{"formula": "AlAs", "sg": "F-43m", "case": "lattice As atom given an initial recoil energy, 4-fold coordinated by Al, 144 atoms in the cell, 0 K, knock-on direction ≈3° from [111] and 68° from an outward bond vector, Al atom 4.2 Å ahead and 2.1 Å off that line, one run with recoil energy 14.3 eV", "xc": "r²SCAN molecular dynamics", "distance of the struck atom from its site (at 60.31 fs) [Å]": 2.84, "distance of the struck atom from its site (at 91.44 fs) [Å]": 3.60, "distance of the struck atom from its site (at 135.26 fs) [Å]": 4.39, "distance of the struck atom from its site (at 203.44 fs) [Å]": 4.94, "distance of the struck atom from its site (at 300.83 fs) [Å]": 5.47, "distance of the struck atom from its site (at 451.79 fs) [Å]": 4.61}
{"formula": "adsorbate-free Cu (100) facet", "case": "O atom (bonded to C, and to Cu of the surface) of intact adsorbed acetic acid, at a coverage of 0.99/nm²", "xc": "r²SCAN on r²SCAN+rVV10 geometries", "Bader charge of O (ground state) [e]": -1.22, "Bader charge of O (with the core hole, counting its charge) [e]": -0.75, "adsorbate's gain of Bader electrons with the core hole (which overstates the charge transfer)": 0.62}
{"formula": "polar o-Hf₀.₅Zr₀.₅O₂ with 6.25% of the cations replaced by Ca and 3.12% of the O sites left vacant as compensation", "case": "biaxially strained (-2%) (111) film, single Hf₁₅Zr₁₅Ca₂O₆₂ SQS, coherent polarization reversal, O-crossing path through Pbcm (cation planes traversed)", "xc": "r²SCAN", "remark": "not checked against measurements", "switching barrier [meV per formula unit]": 137.5, "energy of the reversed state relative to the start, with the dopants left in place [meV per formula unit]": 2.9, "spontaneous polarization (half the charge switched along c) [μC/cm²]": 64.5}
{"formula": "zinc-blende GeSi", "case": "Co substitutional on Si, ordered cell, neutral defect with 1 unpaired spin, defect density 1e20 cm⁻³", "xc": "HSE06 (partly with r²SCAN force constants) + T-matrix and Boltzmann transport", "remark": "the same calculation in r2SCAN missed its lab check; leaves out scattering by the defect's spin or reorientation; rough, as its electronic state depends on the k-points; the real, disordered material conducts heat much less well", "reduction of the lattice thermal conductivity at 300 K [%]": 77, "added thermal resistivity at 300 K [m K/kW]": 25}